Computed values

- NbFr₂SeBr₅ (I4mm, #107): PET-MAD-S 1.6+D3(BJ) (machine-learned potential) (remark: without LO-TO splitting) highest zone-center phonon frequency 340 cm-1
- Os₂SrO₆ (P-31m, #162): SevenNet-l3i5 (machine-learned potential) (remark: without LO-TO splitting) highest zone-center phonon frequency 630 cm-1
- TiNiLa₂O₆ (R-3, #148): PBEsol (remark: not the ground state; without LO-TO splitting) highest zone-center phonon frequency 706 cm-1
- CuPtCo (I4mm, #107): PBEsol (remark: without LO-TO splitting) highest zone-center phonon frequency 262 cm-1
- MoTa₂ (P-3m1, #164): MACE-MPA-0 (machine-learned potential) (remark: without LO-TO splitting) highest zone-center phonon frequency 190 cm-1
- PdIrNb₂Si₂ (Pmc2₁, #26): MACE-MPA-0 (machine-learned potential) (remark: without LO-TO splitting) highest zone-center phonon frequency 342 cm-1
- Nb₅Ta₂ (I4/mmm, #139): MACE-MPA-0 (machine-learned potential) (remark: without LO-TO splitting) highest zone-center phonon frequency 207 cm-1
- La4Ag3Sn (I4/mmm): PBEsol (remark: without LO-TO splitting) highest zone-center phonon frequency 133 cm-1